First-principles data

With r2SCAN meta-GGA, we obtain for V2Al5Ge5 (Cmcm) a distance between the nearest aluminum and germanium atoms of 2.56 Å and a distance between the nearest vanadium and germanium atoms of 2.57 Å.